Simulation summary

Compound & Case & Functional & Remark & Result \\
\hline
R3m phase of InGaZnO$_4$ with titanium impurities occupying 6.25% of the gallium lattice sites (7.7×10²⁰ per cm³) & crystalline, separate Ga and Zn layers, periodic dopants (q = 0), undoped r2SCAN cell, w/o SOC & r2SCAN & the same calculation in HSE06 missed its lab check & calculated change in the band gap (undoped host with as many electrons in jellium) -0.001 eV; rise of the absorption edge (undoped host with as many electrons in jellium) 1.007 eV; optical effective mass (undoped host with as many electrons in jellium) 0.390 m_e; unscreened plasma energy (undoped host with as many electrons in jellium) 1.65 eV \\
2H-MoSe$_2$ (P63/mmc) substitutionally doped with arsenic to 3.2×10²⁰ cm⁻³ (1% of the selenium sites) & bulk layered structure, periodically repeated neutral impurities, r2SCAN+rVV10 lattice of the pure host, spin-orbit coupling not included & LAK on r2SCAN+rVV10 geometries & the same calculation in HSE06 missed its lab check & calculated change in the band gap (undoped host with as many holes in jellium) 0.001 eV; optical effective mass (undoped host with as many holes in jellium) 0.945 m_e; unscreened plasma energy (undoped host with as many holes in jellium) 0.686 eV \\
In$_2$O$_3$ (space group Ia-3) with 6.25% of the In atoms replaced by W (1.9×10²¹ cm⁻³) & charge-neutral periodic doping, site bonded to 6 oxygen atoms, cell fixed to the undoped r2SCAN lattice, dopant site symmetry 2, no spin-orbit interaction & LAK on r2SCAN geometries & the same calculation in HSE06 missed its lab check; another form is close in energy, and other methods may prefer it & calculated change in the band gap (undoped host with as many electrons in jellium) -0.014 eV; rise of the absorption edge (undoped host with as many electrons in jellium) 1.671 eV; optical effective mass (undoped host with as many electrons in jellium) 0.462 m_e; unscreened plasma energy (undoped host with as many electrons in jellium) 2.39 eV \\
Bi-doped Si$_3$Ge (P-4m2, 1.5×10²¹ cm⁻³, 4.17% of Si sites substituted) & ordered alloy, periodic array of neutral dopants, site beside 2 Si and 2 Ge, at the undoped r2SCAN lattice, site symmetry mm2, no spin-orbit coupling & r2SCAN & the same calculation in HSE06 missed its lab check; another form is close in energy, and other methods may prefer it & calculated change in the band gap (undoped host with as many electrons in jellium) -0.006 eV \\